Task: estimate the HSE06 result for the Be-Ti pair (Be_{Al}–Ti_{Al}) in AlN (charge +1, spin 1/2, about Cs symmetry, nucleus: N with 4 Al at 1.89 to 1.90 Å, 2.89 Å from the atom with the most spin, mean of 2 alike).
Answer: net p spin on the atom (in its PAW sphere) 0.032 electrons

Q: What does HSE06 give for Ni on Zr's site in monoclinic ZrO2 (P21/c) (charge -2, spin 1, about C1 symmetry, nucleus: O with 3 Zr at 2.11 to 2.21 Å and 1 Ni at 2.21 Å, 2.21 Å from the atom with the most spin)?
A: The net p spin on the atom (in its PAW sphere) is 0.021 electrons.

Q: What does HSE06 give for the Lu-Ta pair (Lu_{Hf}–Ta_{Hf}) in monoclinic HfO₂ (charge +1, spin 1/2, about C1 symmetry, nucleus: O with 2 Hf at 2.14 to 2.16 Å and 1 Lu at 2.33 Å, with the most spin)?
A: The net p spin on the atom (in its PAW sphere) is 0.642 electrons.

Task: estimate the HSE06 result for Fe on the Y site (Fe_{Y}) in bixbyite Y₂O₃ (charge -1, spin 2, on the Y site with 6 O at a mean 2.28 Å, about Ci symmetry, nucleus: O with 3 Y at 2.22 to 2.28 Å and 1 Fe at 2.30 Å, 2.3 Å from the atom with the most spin, mean of 4 alike).
Answer: net p spin on the atom (in its PAW sphere) 0.023 electrons

Task: estimate the HSE06 result for the Hf-Li pair (Hf_{Ga}–Li_{Ga}) in monoclinic Ga₂O₃ (charge 0, spin 1/2, on the Ga site with 6 O at a mean 2.00 Å and the Ga site with 6 O at a mean 2.00 Å, about C1 symmetry, nucleus: O with 3 Ga at 1.84 to 1.96 Å, 2.99 Å from the atom with the most spin).
Answer: net p spin on the atom (in its PAW sphere) 0.023 electrons

Q: What does HSE06 give for the Ag-N pair (Ag_{Zn}–N_{O}) in ZnO (charge +3, spin 1/2, about Cs symmetry, nucleus: O with 1 N at 1.23 Å, 1.23 Å from the atom with the most spin)?
A: The net p spin on the atom (in its PAW sphere) is 0.287 electrons.

Q: What does HSE06 give for Y on Al's site next to interstitial O in alpha-Al2O3 (R-3c) (charge +1, spin 1/2, about C1 symmetry, nucleus: O with 3 Al at 1.85 to 1.98 Å and 1 Y at 2.31 Å, 3.34 Å from the atom with the most spin)?
A: The net p spin on the atom (in its PAW sphere) is 0.041 electrons.